First-principles data

hybrid DFT (HSE06) predicts that an O vacancy with one H 3.6 Å away (charge 0; as H on metal; the missing O was bonded to 2 Ga and 1 Zn; the metals nearest to the vacant site are Ga at 1.6 Å, Ga at 1.8 Å, Zn at 2.1 Å, Ga at 3.2 Å and Ga at 3.3 Å) in a-GaZnO (Ga:Zn = 2:1) (remark: not checked against measurements; a learned potential made the glass) has an energy relative to the mean of the two neighbouring charge states (positive if this form is never stable) of 1.12 eV.

hybrid DFT (HSE06) gives an O vacancy (charge +1; the missing O was bonded to 4 Zn; nearest metals Zn at 1.8 Å, Zn at 2.4 Å, Zn at 2.5 Å, Zn at 2.5 Å and Ga at 3.2 Å) in amorphous Ga-Zn oxide (Ga:Zn = 1:2) (remark: not checked against measurements; a learned potential made the glass) an energy relative to the mean of the two neighbouring charge states (positive if this form is never stable) of 0.40 eV.

hybrid DFT (HSE06) gives an O vacancy holding one H (charge 0; as H on metal; the missing O was bonded to 1 Ga and 2 Zn; nearest metals Zn at 1.8 Å, Zn at 2.1 Å, Zn at 2.7 Å, Ga at 2.7 Å and Zn at 2.8 Å) in a-GaZnO (Ga:Zn = 1:5) (remark: not checked against measurements; a learned potential made the glass) an energy relative to the mean of the two neighbouring charge states (positive if this form is never stable) of 1.07 eV.

hybrid DFT (HSE06) predicts that an O vacancy (charge +1; the missing O was bonded to 1 In and 2 Ga; nearest metals Ga at 1.5 Å, Ga at 2.0 Å, In at 2.5 Å, Ga at 3.3 Å and Ga at 3.6 Å) in a-InGaO (In:Ga = 1:5) (remark: not checked against measurements; a learned potential made the glass) has an energy relative to the mean of the two neighbouring charge states (positive if this form is never stable) of 1.28 eV.